First-principles data

Q: What does r2SCAN give for a free-standing 0.69 nm thick (11-20) film of Os (space group P63/mmc) (5 atomic layers, 300 K, current along [0001]) (remark: not checked against measurements)?
A: The G_ball/W is 12.5 G₀/nm, the G_ballistic/A is 1.41 ×10¹⁵ S/m², the Sharvin conductance per unit area relative to the bulk value is 0.983 and the electrical conductivity normalized to the bulk value for the same constant relaxation time is 0.484.

Task: estimate the optB88-vdW//rev-vdW-DF2 result for the bond-breaking step that turns adsorbed C₂H₅ into adsorbed CH₃CH plus hydrogen adatom on Al/Co-terminated CoAl(110) (remark: not checked against measurements).
Answer: ΔrE for separately adsorbed species -0.34 eV

Task: estimate the RPBE//r2SCAN+rVV10 result for the reaction Hf(NEtMe)4 → Hf(NEtMe)3* + NEtMe* (dissociative adsorption) on bare α-quartz SiO2(0001), closed by siloxane bridges (1.44 nm² cell) (remark: r2SCAN+rVV10 missed its lab check on barriers; may be largely strain).
Answer: energy barrier measured from the adsorbed state 4.13 eV, transition-state energy relative to the separated reactants 4.68 eV, reverse activation barrier Ea(rev) 0.14 eV and overall energy barrier (largest rise from any state to a later one) 4.68 eV

Task: estimate the r2SCAN+rVV10 result for a free-standing (101) slab of polar orthorhombic (Pca21) HfO₂ with 12 cation layers (polar c axis, OH⁻ groups added to the positive face and H⁺ ions to the negative face, 1 of each per 36 Å² surface cell) (remark: not checked against measurements).
Answer: average metal–oxygen bond distance for O bonded to 2 cations at the positively poled surface 2.02 Å, average Bader charge of 2-fold coordinated O on the positive polar surface -1.28 e, average metal–oxygen bond distance for O bonded to 3 cations at the positively poled surface 2.16 Å, average Bader charge of 3-fold coordinated O on the positive polar surface -1.32 e, average M–OH distance for OH bridging 2 metal centers on the P+ side 2.20 Å and mean Bader charge on OH bonded to 2 cations at the positive polar face -0.69 e

Q: What does HSE06 give for the H interstitial near the interface between HfO₂/SiO₂ and Si₀.₇₅Ge₀.₂₅(001) strained to Si (0.4 Å into the Si0.75Ge0.25 from interface 4, the lower (001) face of Si0.75Ge0.25 against SiO2, bonded to 2 Si at charge +1, bonded to 1 Si at charge -1, Fermi level at the VBM of Si0.75Ge0.25, against H2 molecules) (remark: one site in one model; not checked against measurements)?
A: The E_form(q = +1) is 0.62 eV, the E_form(q = 0) is 1.34 eV and the E_form(q = -1) is 1.49 eV.

Q: What does r2SCAN give for an extra La atom in amorphous SiOCN with 11% H (mean over cells' lowest sites) (remark: not checked against measurements; the glass is a bond-switching model; charge or spin leaves the guest in some cells)?
A: The (+1/0) charge transition level above the VBM is 3.16 eV.

Q: What does PBE0-D3(BJ) give for the gas-phase reaction SO2Cl2 → SOCl2 + O (remark: not checked against measurements)?
A: The DH_298 (bond dissociation enthalpy) is 390.9 kJ mol⁻¹ and the ΔS of reaction at T = 298 K and p = 1 bar is 157 J/(mol K).

Q: What does B3LYP-D4/C-PCM give for the first intermediate on the reaction profile for Ge-O bond breaking in water with HF as the etchant (GeO₂ represented by the Ge(OGeH₃)(OH)₂-OGeH₃ cluster) (3 further explicit waters, etchant at 1 mol/L, associative path; at this point: adduct)?
A: The d(Ge–O) for the bond to the leaving group is 1.877 Å, the Ge–F distance to the incoming group is 1.899 Å and the angle θ between the newly formed bond and the bond to the leaving group (LG) is 176 degrees.

Q: What does HSE06 give for Cd on Si's site in 4H-SiC (space group P63mc) (in its lowest form at each charge) (remark: not checked against measurements)?
A: The lowest principal value of the force dipole tensor at defect charge q = 0 (positive when it dilates the crystal) is 12.0 eV, the median of the three elastic dipole tensor eigenvalues for the defect with charge 0 (positive when the crystal tends to expand) is 12.0 eV and the largest eigenvalue of the defect force-dipole tensor at charge 0 (positive when the defect expands the lattice) is 20.5 eV.

Task: estimate the rev-vdW-DF2//r2SCAN+rVV10 result for the reaction HfCp(NMe2)3 → Hf(C5H5)(NMe2)2* + NMe2* (HfCp(NMe2)3 = (cyclopentadienyl)tris(dimethylamido)hafnium) at a full inhibitor layer of 1,3-dimethylimidazol-2-ylidene (bound by IMe → C5H7N2* + ½ H2; 3.8 per nm²), less one molecule per cell, on bare Ru(0001) slab (A = 1.57 nm² per cell) (remark: not checked against measurements; a product has no bond to the surface, and might desorb).
Answer: energy change of reaction from isolated reactants to adsorbed products 1.04 eV

Task: estimate the HSE06 ΔSCF result for a Si atom (bonded to 4 O at 1.60 to 1.63 Å; 1.5 Å from the defect's centre; 5.1 Å into the amorphous SiO2 from the interface at the Ga face (0001) of GaN) at an O vacancy (charge +2; 4.4 Å into the amorphous SiO2 from the interface at the Ga face (0001) of GaN) in a stack of SiO2 on the polar faces of GaN (remark: atoms' shifts narrowly missed their lab check; one small model of the interface; includes a wider rearrangement of the stack; atoms move off their sites; the defect has rebonded away from its first site; the frozen core made Si's shifts 12% too large in test molecules).
Answer: ΔBE(Si 2p) vs. the interior mean of defect-free amorphous SiO₂ 0.62 eV

Task: estimate the rev-vdW-DF2//r2SCAN+rVV10 result for the reaction RuO4 → RuO4* (between the inhibitors) at a full inhibitor layer of acetylacetone (enol) (bound by Hacac → C5H7O2* + ½ H2; 3.4 per nm²) on bare TiN(100) (1.78 nm² cell) (remark: not checked against measurements; the top may be a constrained point on the way into the layer).
Answer: transition-state energy relative to the separated reactants -0.27 eV

Q: What does PBE0-D3(BJ)/SMD//B3LYP-D4 give for the aqueous reaction HF + Sb(OH)2(OSb(OH)2) → SbF(OH)2 + Sb(OH)3 (undissociated molecules at 1 mol/L in pure water, no explicit solvent) (remark: checked against only a few measurements; the continuum hydrates HF too weakly)?
A: The Gibbs free energy of reaction at 25 °C is -38.1 kJ mol⁻¹.

Task: estimate the r2SCAN-D4/SMD//B3LYP-D4 result for the aqueous Ge(SiH₃)(OH)₂-SiH₃ + HF₂⁻ reaction (Ge–Si cleavage, SiGe cluster model) (plus 2 explicit H2O, etchant conc. 1 M, proceeding associatively) (remark: this method missed its lab check; the change with temperature is unreliable; ωB97M-V's barriers for Ge and SiGe are far above those from measured etch rates).
Answer: log10 of the per-bond transition state theory rate in s⁻¹ at 80 °C in 1 M etchant -7.9

Task: estimate the r2SCAN result for (111) cleavage through a layer of substitutional Rh on Cu sites in cubic Cu (space group Fm-3m, cubic) (Rh coverage 4.52 atoms nm⁻² or 1 per 4 primitive 1×1 cells, no net cell charge, cleavage through a 2.06 Å interlayer gap, Rh on the relaxed free surface after separation).
Answer: work function Φ (of the face with Rh) 4.93 eV

Q: What does r2SCAN+rVV10 give for ClF₃ adsorbed on a bare MgO(100) slab (adsorbed without dissociation, 0.71/nm²) (remark: not checked against measurements; at best metastable, as a reacted form is lower in r2SCAN+rVV10)?
A: The Ead (negative values indicate attraction to the surface) is -1.93 eV.